Simulation summary

According to PBEsol, MoB4 [P63/mmc] has an electronic density of states near the Fermi level (within about 0.2 eV) of 0.131 states/eV per atom. According to HSE06, LaYIr2B2N2 [P4mm] has an electronic density of states near the Fermi level (within about 0.2 eV) of 0.155 states/eV per atom. At the LDA level, Au4Al3 intermetallic [I4/mmm, no. 139] shows an electronic density of states near the Fermi level (within about 0.2 eV) of 0.171 states/eV per atom. According to rVV10, hafnium copper aluminum silicide (Hf3CuAl3Si2) [P-62m, no. 189] has an electronic density of states near the Fermi level (within about 0.2 eV) of 0.354 states/eV per atom. According to PBEsol, SrAu2Al3 [P6/mmm] has an electronic density of states near the Fermi level (within about 0.2 eV) of 0.340 states/eV per atom, a Voigt–Reuss–Hill shear modulus of 47.37 GPa, a Young's modulus (Voigt–Reuss–Hill average) of 120.8 GPa, an elastic constant C11 of 134.7 GPa, an elastic constant C12 of 49.97 GPa and an elastic constant C13 of 63.50 GPa. According to PBEsol, trigonal barium disilicide (under uniaxial strain of -1.6% in the [11-20] direction) has an electronic density of states near the Fermi level (within about 0.2 eV) of 0.358 states/eV per atom, a Fermi velocity averaged over the Fermi surface of 5.923 10⁵ m/s, a direction-averaged ω_p of 4.042 eV, a directionally averaged resistivity–mean free path product of 20.83 10⁻¹⁶ Ω m², a strain energy of 1.963 meV per atom and a uniaxial stress (tension positive) of -1.572 GPa. According to HSE06, HfMo5Ge2 [P-4m2] has an electronic density of states near the Fermi level (within about 0.2 eV) of 0.389 states/eV per atom. According to PBEsol, ZrCu2Sn intermetallic [Fm-3m, no. 225] has an electronic density of states near the Fermi level (within about 0.2 eV) of 0.430 states/eV per atom, a Fermi velocity averaged over the Fermi surface of 4.836 10⁵ m/s, a Voigt–Reuss–Hill shear modulus of 32.26 GPa, a Young's modulus (Voigt–Reuss–Hill average) of 89.39 GPa, an elastic constant C11 of 155.3 GPa and an elastic constant C12 of 117.2 GPa. At the LDA level, TiRuNiAl [F-43m] (on the lattice of TiFeNiAl) shows an electronic density of states near the Fermi level (within about 0.2 eV) of 0.676 states/eV per atom, a Fermi velocity averaged over the Fermi surface of 3.519 10⁵ m/s and a maximum local spin moment of 0.000 μ_B. At the TPSS level, LaPd2Ga intermetallic [R-3m, no. 166] shows an electronic density of states near the Fermi level (within about 0.2 eV) of 0.574 states/eV per atom and a Fermi velocity averaged over the Fermi surface of 5.377 10⁵ m/s. At the MS2 level, Sc2Ag3 intermetallic [I4/mmm, no. 139] (under 5 GPa pressure) shows an electronic density of states near the Fermi level (within about 0.2 eV) of 0.591 states/eV per atom. According to HSE06, Hf4Cr [I4/m] (at 6 GPa) has an electronic density of states near the Fermi level (within about 0.2 eV) of 0.706 states/eV per atom. According to HSE06, Sc2Pd2ZnAu intermetallic [Amm2, no. 38] has an electronic density of states near the Fermi level (within about 0.2 eV) of 0.381 states/eV per atom. At the rev-vdW-DF2 level, calcium silver phosphide (CaAg4P2) [Cmmm, no. 65] (under 5 GPa pressure) shows an electronic density of states near the Fermi level (within about 0.2 eV) of 0.248 states/eV per atom. At the PBEsol level, TiMnIrNi intermetallic [Pmmm, no. 47] (remark: not the ground state; doubtful: it relaxed to a cell whose proportions differ from the given one's by over 8%) shows an electronic density of states near the Fermi level (within about 0.2 eV) of 1.032 states/eV per atom, a Fermi velocity averaged over the Fermi surface of 3.043 10⁵ m/s, a spin polarisation in the vicinity of the Fermi level of -7.99 %, a Voigt–Reuss–Hill shear modulus of 92.05 GPa, a Young's modulus (Voigt–Reuss–Hill average) of 235.0 GPa and a maximum local spin moment of 2.551 μ_B. At the LDA level, Ag2CuAl intermetallic [P2/m, no. 10] shows an electronic density of states near the Fermi level (within about 0.2 eV) of 0.298 states/eV per atom and a Fermi velocity averaged over the Fermi surface of 9.365 10⁵ m/s. According to LDA, manganese germanide (MnGe4) [Im-3m, no. 229] has an electronic density of states near the Fermi level (within about 0.2 eV) of 0.730 states/eV per atom, a spin polarisation in the vicinity of the Fermi level of 3.16 % and a maximum local spin moment of 1.878 μ_B. According to MS-B86bl, HfPd2P2 [P-3m1] has an electronic density of states near the Fermi level (within about 0.2 eV) of 0.604 states/eV per atom. At the HSE06 level, Na5Ga2 intermetallic [R-3m, no. 166] shows an electronic density of states near the Fermi level (within about 0.2 eV) of 0.399 states/eV per atom. According to MGGAC, In4AlN4Sb [R3m] (remark: doubtful) has an electronic density of states near the Fermi level (within about 0.2 eV) of 0.156 states/eV per atom. At the PBEsol level, Ti2Ag intermetallic [I4/mmm, no. 139] (under uniaxial strain of -1% in the [001] direction) shows an electronic density of states near the Fermi level (within about 0.2 eV) of 0.685 states/eV per atom, a Fermi velocity averaged over the Fermi surface of 3.316 10⁵ m/s, a strain energy of -0.016 meV per atom and a uniaxial stress (tension positive) of -0.402 GPa. At the PBEsol level, Mg2Y intermetallic [Fd-3m, no. 227] shows an electronic density of states near the Fermi level (within about 0.2 eV) of 1.191 states/eV per atom, a direction-averaged ω_p of 3.556 eV and a directionally averaged resistivity–mean free path product of 13.46 10⁻¹⁶ Ω m². According to mTASK, copper lead chloride (Cu2PbCl6) [R3, no. 146] has an electronic density of states near the Fermi level (within about 0.2 eV) of 0.609 states/eV per atom. At the LDA level, CoPdGe2Si2 [R-3m, no. 166] shows an electronic density of states near the Fermi level (within about 0.2 eV) of 0.301 states/eV per atom. At the rVV10 level, TiWCAs [P-6m2] shows an electronic density of states near the Fermi level (within about 0.2 eV) of 0.441 states/eV per atom. According to HSE06, PdAu2Zn2 intermetallic [R-3m, no. 166] has an electronic density of states near the Fermi level (within about 0.2 eV) of 0.186 states/eV per atom. According to PBEsol, nickel tin antimonide (Ni5SnSb) [P4/mmm, no. 123] has an electronic density of states near the Fermi level (within about 0.2 eV) of 0.522 states/eV per atom, a Voigt–Reuss–Hill shear modulus of 52.88 GPa, a Young's modulus (Voigt–Reuss–Hill average) of 143.4 GPa, an elastic constant C11 of 199.8 GPa, an elastic constant C12 of 141.9 GPa and an elastic constant C13 of 148.5 GPa. According to r²SCAN, Bi2Ir intermetallic [Fm-3m, no. 225] has an electronic density of states near the Fermi level (within about 0.2 eV) of 0.517 states/eV per atom, a Fermi velocity averaged over the Fermi surface of 7.774 10⁵ m/s, a Voigt–Reuss–Hill shear modulus of 34.41 GPa, a Young's modulus (Voigt–Reuss–Hill average) of 93.39 GPa, an elastic constant C11 of 181.8 GPa and an elastic constant C12 of 72.48 GPa. According to PBEsol, eta-AuSn4 [Ccce, no. 68] (biaxially strained by +1.6% in the (001) plane, cell otherwise fixed) has an electronic density of states near the Fermi level (within about 0.2 eV) of 0.467 states/eV per atom, a strain energy of 5.481 meV per atom and an average in-plane normal stress (+ tensile, − compressive) of 2.075 GPa. At the WC level, ZrTiTa2Mo6 intermetallic [Amm2, no. 38] ((001) biaxial strain, ε = -1.5%) shows an electronic density of states near the Fermi level (within about 0.2 eV) of 0.843 states/eV per atom. At the HSEsol level, LaIrSiC [P4/nmm, no. 129] shows an electronic density of states near the Fermi level (within about 0.2 eV) of 0.113 states/eV per atom. At the PBEsol level, Hf2Pd3Ag [P4mm] shows an electronic density of states near the Fermi level (within about 0.2 eV) of 0.373 states/eV per atom, a Voigt–Reuss–Hill shear modulus of 65.96 GPa, a Young's modulus (Voigt–Reuss–Hill average) of 175.1 GPa, an elastic constant C11 of 218.0 GPa, an elastic constant C12 of 159.4 GPa and an elastic constant C13 of 121.6 GPa.